RbMgNaTe2 (space group I-4m2) / AM05 / lowest optical phonon at the zone centre (negative if imaginary) 33.48 cm⁻¹
NbMoCu3Al3 (space group Pmm2) / MACE-MPA-0 (machine-learned potential) / lowest optical phonon at the zone centre (negative if imaginary) 86.07 cm⁻¹
TaCoPtAl (space group F-43m) / EAM (force field) / lowest optical phonon at the zone centre (negative if imaginary) 115.9 cm⁻¹
MgAlSc8Cd2Zn4 (space group P2/m) / MACE-MPA-0 (machine-learned potential) / lowest optical phonon at the zone centre (negative if imaginary) 48.60 cm⁻¹
Zr2Co2Ni (space group Immm) / EAM (force field) / lowest optical phonon at the zone centre (negative if imaginary) 70.28 cm⁻¹
Hg4Mg2SeTe5 (space group Cm) / PET-MAD-S 1.6 (machine-learned potential) / lowest optical phonon at the zone centre (negative if imaginary) 18.52 cm⁻¹
Zn3PbTe4 (space group P-43m) / DFT (PBEsol) / lowest optical phonon at the zone centre (negative if imaginary) 28.19 cm⁻¹
InTeS (space group P21/c) / PET-OMAD-S (machine-learned potential) (remark: doubtful: it relaxed to a cell whose proportions differ from the given one's by over 8%) / lowest optical phonon at the zone centre (negative if imaginary) 15.71 cm⁻¹
La3Pt7Pd2 (space group R-3m) / PET-OMat-S (machine-learned potential) / lowest optical phonon at the zone centre (negative if imaginary) 48.67 cm⁻¹
CuN2 (space group R-3m), on the lattice of CuO2 / rev-vdW-DF2 / lowest optical phonon at the zone centre (negative if imaginary) 391.0 cm⁻¹
Pt2Pd3 (space group I4/mmm) / DFT (PBEsol) / lowest optical phonon at the zone centre (negative if imaginary) 69.12 cm⁻¹
BeCd2Se2Te (space group P3m1) / MACE-MPA-0 (machine-learned potential) / lowest optical phonon at the zone centre (negative if imaginary) 31.92 cm⁻¹
Zr3GeAs (space group Cmcm) / DFT (PBEsol) / lowest optical phonon at the zone centre (negative if imaginary) 74.13 cm⁻¹
MnFePtNi5 (space group P4/mmm) / PET-OMat-S (machine-learned potential) / lowest optical phonon at the zone centre (negative if imaginary) 121.9 cm⁻¹
Pd8AgAu (space group P2/m) / EAM (force field) / lowest optical phonon at the zone centre (negative if imaginary) 45.06 cm⁻¹
Ce2Au2O2TeS (space group Imma) / MACE-MPA-0 (machine-learned potential) / lowest optical phonon at the zone centre (negative if imaginary) -43.42 cm⁻¹
MgAuSb (space group F-43m), +1% biaxial strain in the (001) plane / DFT (PBEsol) / lowest optical phonon at the zone centre (negative if imaginary) 121.0 cm⁻¹
Sc2Ti2MoAl3 (space group I-4m2) / PET-OMat-S (machine-learned potential) / lowest optical phonon at the zone centre (negative if imaginary) 107.6 cm⁻¹
Nb2MoO8 (space group Cmm2) / PET-OMAD-S (machine-learned potential) / lowest optical phonon at the zone centre (negative if imaginary) -272.3 cm⁻¹
C4H12Cl2CoN20 (space group P4nc), at 4 GPa / DFT (PBEsol) / lowest optical phonon at the zone centre (negative if imaginary) 70.29 cm⁻¹
KOsAlH6 (space group P312) / DFT (PBEsol) / lowest optical phonon at the zone centre (negative if imaginary) 67.92 cm⁻¹
Sr3Bi2Se4Te2 (space group R-3m) / SevenNet-l3i5+D3(BJ) (machine-learned potential) / lowest optical phonon at the zone centre (negative if imaginary) 27.17 cm⁻¹
FeSb2O6 (space group P-31m) / PET-OMat-S (machine-learned potential) / lowest optical phonon at the zone centre (negative if imaginary) 121.2 cm⁻¹
Nb3WTi2C6 (space group P-3m1) / PET-OMAD-S (machine-learned potential) / lowest optical phonon at the zone centre (negative if imaginary) 64.27 cm⁻¹
Al4N2AsSb (space group P3m1) / MACE-MPA-0 (machine-learned potential) / lowest optical phonon at the zone centre (negative if imaginary) 20.99 cm⁻¹
Zr2MnZn (space group P4/mmm) / HSE06 hybrid DFT / lowest optical phonon at the zone centre (negative if imaginary) 115.2 cm⁻¹
In3ScO6 (space group R-3) / MACE-MPA-0 (machine-learned potential) / lowest optical phonon at the zone centre (negative if imaginary) 90.23 cm⁻¹
Zr4CN (space group I-4m2) / MACE-MPA-0 (machine-learned potential) / lowest optical phonon at the zone centre (negative if imaginary) 121.5 cm⁻¹
SnS2 (space group P21/c) / rVV10 / lowest optical phonon at the zone centre (negative if imaginary) 16.93 cm⁻¹
ZrRhGa (space group Pnma) / SevenNet-l3i5 (machine-learned potential) / lowest optical phonon at the zone centre (negative if imaginary) 62.15 cm⁻¹
Li2Sn3SiTe6 (space group C2/m) / PET-OMAD-S (machine-learned potential) / lowest optical phonon at the zone centre (negative if imaginary) 25.13 cm⁻¹
Sn2Ge2SSeTe2 (space group R3m) / PET-OMat-S (machine-learned potential) / lowest optical phonon at the zone centre (negative if imaginary) 35.74 cm⁻¹